DFT results

Rb2InGaAs2H2 (P3m1), superlattice with a 1 + 1 repeat by optB88-vdW (remark: doubtful: the gap is so narrow that the bands may be inverted) -> directionally averaged hole effective mass (harmonic mean) 0.158 m0
Ba2SrMgSe2S2 (Pm), 1 + 1 superlattice by BEEF-vdW -> directionally averaged hole effective mass (harmonic mean) 0.539 m0
BaMgO4 (C2) by DFT (LDA) (remark: doubtful) -> directionally averaged hole effective mass (harmonic mean) 2.474 m0
LaYAl2O6 (P4/mmm), superlattice with a 1 + 1 repeat by rSCAN (remark: doubtful) -> directionally averaged hole effective mass (harmonic mean) 0.865 m0